DFT results

ScHI2 (R3m)
functional: HSE06+D3(BJ)
calculated band gap Eg: 2.72 eV

BaNb7O9 (P4/mmm), cadmium replacing niobium (site 3 of 3), 14.3% Cd
functional: DFT (r2SCAN)
DOS within ~0.4 eV of EF: 0.290 states/eV per atom